Computed values

Task: estimate the DFT-PBEsol result for Cs substituting for Sr in Sr (space group Im-3m) (12.5% Cs).
Answer: unit cell dimension a 4.778 Å, ⟨dNN⟩ (dopant site, 8-fold coordination) 4.138 Å and per-atom volume change ΔV/V0 6.644 %

Experimentally, Ti2N (I41/amd) has a = 4.198, c = 8.591 Å (delta', ThSi2 type, 298 K, composition about 38 at.% N).
Task: estimate the DFT-PBE result for delta′-Ti2N (space group I4_1/amd, no. 141).
Answer: unit cell dimension a 4.147 Å and cell parameter along the c axis 8.869 Å

Task: estimate the DFT-PBE result for a substitutional molybdenum atom (Mo_Ta) in bcc Ta (with 12.5% molybdenum).
Answer: unit cell dimension a 3.297 Å, ⟨dNN⟩ (dopant site, 8-fold coordination) 2.856 Å and per-atom volume change ΔV/V0 -1.831 %

Q: What does DFT-PBE give for Ge substituting for As (next to 4 Al) in Al7GaP4As4 (space group Pmm2) (12.5% Ge)?
A: The unit cell dimension a is 7.944 Å, the b-axis length is 7.944 Å, the cell parameter along the c axis is 5.637 Å, the ⟨dNN⟩ (dopant site, 4-fold coordination) is 2.456 Å and the per-atom volume change ΔV/V0 is 0.295 %.

Q: What does DFT (LDA) give for a substitutional arsenic atom (As_Sb) in A7 Sb (with 3.12% arsenic)?
A: The unit cell dimension a is 4.285 Å, the cell parameter along the c axis is 11.03 Å, the ⟨dNN⟩ (dopant site, 6-fold coordination) is 3.026 Å and the per-atom volume change ΔV/V0 is -0.566 %.

Task: estimate the DFT-r2SCAN result for S substituting for C in Re2C (space group P63/mmc) (1 in 8).
Answer: unit cell dimension a 2.877 Å, cell parameter along the c axis 9.899 Å, ⟨dNN⟩ (dopant site, 6-fold coordination) 2.263 Å and per-atom volume change ΔV/V0 2.738 %

Q: What does DFT-PBEsol give for Fe4Ni (space group C2/m, no. 12)?
A: The unit cell dimension a is 11.61 Å, the b-axis length is 3.976 Å, the cell parameter along the c axis is 2.429 Å, the D_calc is 8.430 g/cm^3, the mean nearest-neighbour distance is 2.421 Å and the conventional unit cell angle β is 97.75 degrees.

As measured, InP (F-43m) has a = 5.869 Å (cubic) and a density of 4.78 g/cm³ (zincblende).
Q: What does DFT-PBEsol give for zincblende InP (space group F-43m, no. 216)?
A: The unit cell dimension a is 5.878 Å, the D_calc is 4.768 g/cm^3, the mean nearest-neighbour distance is 2.545 Å and the shortest interatomic distance is 2.545 Å.